Computed values

According to r²SCAN+rVV10, a free-standing (-111) film of 6 cation layers cut from monoclinic (P21/c) ZrO2 (bare, doped with 2 Lu for Zr and 1 O vacancy per 44 Å² cell, dopants in the outermost cation layer) (remark: not checked against measurements) has a mean change on doping in the bond vectors of cation layer 1, counted from the face near the dopants of 0.41 Å, a mean change on doping in the bond vectors of cation layer 2, counted from the face near the dopants of 0.07 Å, a mean change on doping in the bond vectors of cation layer 3, counted from the face near the dopants of 0.02 Å, a mean change on doping in the bond vectors of cation layer 4, counted from the face near the dopants of 0.01 Å, a mean change on doping in the bond vectors of cation layer 5, counted from the face near the dopants of 0.00 Å and a mean change on doping in the bond vectors of cation layer 6, counted from the face near the dopants of 0.00 Å.

At the r²SCAN+rVV10 level, the 6-cation-layer unsupported (101) slab of anatase TiO2 (space group I41/amd) (2×1 cell, bare, doped with 1 Sr for Ti and 1 O vacancy per 39 Å² cell, dopants in the middle layers) (remark: not checked against measurements) shows a mean doping-induced bond-vector change in cation layer 1 from the surface, averaged over both faces of 0.03 Å, a mean doping-induced bond-vector change in cation layer 2 from the surface, averaged over both faces of 0.09 Å and a mean doping-induced bond-vector change in cation layer 3 from the surface, averaged over both faces of 0.54 Å.

According to r²SCAN+rVV10, a free-standing (0001) film of 7 cation layers cut from wurtzite (P63mc) AlN (2×2 cell, with 3 × (OH⁻ added on the positive face and H⁺ added on the negative face), doped with 1 La for Al per 33 Å² cell, dopants in the middle layers) (remark: not checked against measurements) has a mean doping-induced bond-vector change in cation layer 1 from the positive polar face of 0.04 Å, a mean doping-induced bond-vector change in cation layer 2 from the positive polar face of 0.09 Å, a mean doping-induced bond-vector change in cation layer 3 from the positive polar face of 0.18 Å, a mean doping-induced bond-vector change in cation layer 4 from the positive polar face of 0.21 Å, a mean doping-induced bond-vector change in cation layer 5 from the positive polar face of 0.07 Å and a mean doping-induced bond-vector change in cation layer 6 from the positive polar face of 0.02 Å.

According to r²SCAN+rVV10, an M-phase (P21/c) Hf0.5Zr0.5O2 (-111) film with 6 layers of metal ions and vacuum on both sides (Hf and Zr in alternate planes, bare, doped with 1 Ca for Hf and 1 O vacancy per 44 Å² cell, dopants in the middle layers) (remark: not checked against measurements) has a mean doping-induced bond-vector change in cation layer 1 from the surface, averaged over both faces of 0.07 Å, a mean doping-induced bond-vector change in cation layer 2 from the surface, averaged over both faces of 0.10 Å and a mean doping-induced bond-vector change in cation layer 3 from the surface, averaged over both faces of 0.27 Å.

According to r²SCAN+rVV10, a free-standing β-Ga2O3 (100) slab (C2/m phase) with 6 cation layers (indexed on a 12.2 × 3.0 × 5.8 Å cell, 2×1 cell, bare, doped with 2 Zn for Ga and 1 O vacancy per 35 Å² cell, dopants in the second cation layer) (remark: not checked against measurements) has a mean change on doping in the bond vectors of cation layer 1, counted from the face near the dopants of 0.07 Å, a mean change on doping in the bond vectors of cation layer 2, counted from the face near the dopants of 0.60 Å, a mean change on doping in the bond vectors of cation layer 3, counted from the face near the dopants of 0.06 Å, a mean change on doping in the bond vectors of cation layer 4, counted from the face near the dopants of 0.01 Å, a mean change on doping in the bond vectors of cation layer 5, counted from the face near the dopants of 0.00 Å and a mean change on doping in the bond vectors of cation layer 6, counted from the face near the dopants of 0.00 Å.

According to r²SCAN+rVV10, a free-standing (100) film of 6 cation layers cut from polar orthorhombic (Pca21) ZrO2 (polar axis c, 1×2 cell, bare, doped with 2 Sc for Zr and 1 O vacancy per 51 Å² cell, dopants in the middle layers) (remark: not checked against measurements) has a mean doping-induced bond-vector change in cation layer 1 from the surface, averaged over both faces of 0.19 Å, a mean doping-induced bond-vector change in cation layer 2 from the surface, averaged over both faces of 0.24 Å and a mean doping-induced bond-vector change in cation layer 3 from the surface, averaged over both faces of 0.27 Å.

According to r²SCAN+rVV10, a free-standing (111) film of 6 cation layers cut from monoclinic (P21/c) Hf0.5Zr0.5O2 (Hf and Zr in alternate planes, bare, doped with 2 La for Hf and 1 O vacancy per 49 Å² cell, dopants in the second cation layer) (remark: not checked against measurements) has a mean change on doping in the bond vectors of cation layer 1, counted from the face near the dopants of 0.58 Å, a mean change on doping in the bond vectors of cation layer 2, counted from the face near the dopants of 0.51 Å, a mean change on doping in the bond vectors of cation layer 3, counted from the face near the dopants of 0.24 Å, a mean change on doping in the bond vectors of cation layer 4, counted from the face near the dopants of 0.12 Å, a mean change on doping in the bond vectors of cation layer 5, counted from the face near the dopants of 0.05 Å and a mean change on doping in the bond vectors of cation layer 6, counted from the face near the dopants of 0.02 Å.

According to r²SCAN+rVV10, a freestanding (100)-oriented Hf0.5Zr0.5O2 thin film 6 cation layers thick, cut from the ferroelectric orthorhombic Pca2_1 phase (polar axis c, Hf and Zr in alternate planes, 1×2 cell, bare, doped with 1 Be for Hf and 1 O vacancy per 51 Å² cell, dopants in the middle layers) (remark: not checked against measurements; the doped film is only metastable) has a mean change on doping in the bond vectors of cation layer 1, counted from the face with the higher vacuum level before doping of 0.03 Å, a mean change on doping in the bond vectors of cation layer 2, counted from the face with the higher vacuum level before doping of 0.05 Å, a mean change on doping in the bond vectors of cation layer 3, counted from the face with the higher vacuum level before doping of 0.17 Å, a mean change on doping in the bond vectors of cation layer 4, counted from the face with the higher vacuum level before doping of 0.70 Å, a mean change on doping in the bond vectors of cation layer 5, counted from the face with the higher vacuum level before doping of 0.45 Å and a mean change on doping in the bond vectors of cation layer 6, counted from the face with the higher vacuum level before doping of 0.34 Å.

At the r²SCAN+rVV10 level, an M-phase (P21/c) Hf0.5Zr0.5O2 (001) film with 6 layers of metal ions and vacuum on both sides (Hf and Zr in alternate planes, 2×1 cell, bare, doped with 2 Dy for Hf and 1 O vacancy per 53 Å² cell, dopants in the middle layers) (remark: not checked against measurements) shows a mean change on doping in the bond vectors of cation layer 1, counted from the face with the higher vacuum level before doping of 0.29 Å, a mean change on doping in the bond vectors of cation layer 2, counted from the face with the higher vacuum level before doping of 0.48 Å, a mean change on doping in the bond vectors of cation layer 3, counted from the face with the higher vacuum level before doping of 0.46 Å, a mean change on doping in the bond vectors of cation layer 4, counted from the face with the higher vacuum level before doping of 0.17 Å, a mean change on doping in the bond vectors of cation layer 5, counted from the face with the higher vacuum level before doping of 0.08 Å and a mean change on doping in the bond vectors of cation layer 6, counted from the face with the higher vacuum level before doping of 0.05 Å.

According to r²SCAN+rVV10, an M-phase (P21/c) ZrO2 (-111) film with 6 layers of metal ions and vacuum on both sides (bare, doped with 1 La for Zr and 1 interstitial H per 44 Å² cell, dopants in the middle layers) (remark: not checked against measurements) has a mean doping-induced bond-vector change in cation layer 1 from the surface, averaged over both faces of 0.03 Å, a mean doping-induced bond-vector change in cation layer 2 from the surface, averaged over both faces of 0.05 Å and a mean doping-induced bond-vector change in cation layer 3 from the surface, averaged over both faces of 0.20 Å.